Simulation summary

a-InGaZnO4 (cooling rate 270 K/ps), In atom (bonded to 6 O; to 5 O without the defect; 2.74 Å from the defect) at interstitial H (charge +1; as a hydroxyl; nearest metals In at 2.7 Å, Zn at 2.8 Å, In at 2.8 Å, In at 3.1 Å and In at 3.1 Å) by LAK on r2SCAN geometries (remark: such values missed their lab check, which had only other elements; a learned potential made the glass; includes a lasting rearrangement of the glass) → ¹¹⁵In NQCC (C_Q) 246 MHz